DFT results

Ga3Al3As2Sb4 [Cm] by PW91 -> CBM effective mass 0.10 m_e
ordered Na0.5Li0.5Ta0.5Nb0.5O3 [R3] by PBE -> CBM effective mass 1.39 m_e
GaAlPAs [P3m1] by GLLB-SC -> CBM effective mass 0.34 m_e
LiPSe2 [Cc], fixed LiAsSe2 cell by r2SCAN (remark: doubtful) -> CBM effective mass 0.39 m_e
ordered Ga0.625Al0.375Se [P3m1], (0001)-plane biaxial strain: +3%, cell clamped out of plane by PBE+D3(BJ) -> CBM effective mass 0.12 m_e
Sc5InN6 [Cmmm], (100)-plane biaxial strain: -0.75% by optB88-vdW -> CBM effective mass 0.28 m_e
zinc-blende beryllium sulphide, under uniaxial strain of -2% in the [001] direction by r2SCAN -> CBM effective mass 0.37 m_e
CdSn3O4 [Cm] by vdW-DF-cx (remark: doubtful: it relaxed to a cell whose proportions differ from the given one's by over 8%) -> CBM effective mass 0.34 m_e